First-principles data

Task: estimate the r2SCAN result for Hf3Ru2Ir (P4/mmm, No. 123).
Answer: density of states within about 0.4 eV of the Fermi energy 0.515 states/eV per atom

Q: What does r2SCAN give for a neutral Bi-on-Sr antisite in Sr4Au3Bi (I4/mmm) (32-atom cell)?
A: The density of states within about 0.4 eV of the Fermi energy is 0.404 states/eV per atom.

Q: What does PBEsol give for Sc substituting for Y in Mg3Y3CuZnAl (P-6) (1 in 9)?
A: The density of states within about 0.4 eV of the Fermi energy is 0.738 states/eV per atom.

Q: What does HSE12s give for a neutral W-on-Ta antisite in TaNb2WC3 (R3m) (28-atom cell)?
A: The density of states within about 0.4 eV of the Fermi energy is 0.367 states/eV per atom.